First-principles data

We ran PBE0-D4//rev-vdW-DF2 on solid Ru(C5H4Me)2 (molecular crystal, space group P21/c, 4 formula units per primitive cell, hypothetical packing copied from the Fe analogue) (remark: the same calculation in rev-vdW-DF2 missed its lab check on differences between like compounds) and found that its vibrationless sublimation energy Δ_subE at 0 K is 83.4 kJ/mol, its Δ_subH at 298 K is 78.4 kJ/mol and its ΔE_disp (D4 part of the static sublimation energy) is 91.2 kJ/mol.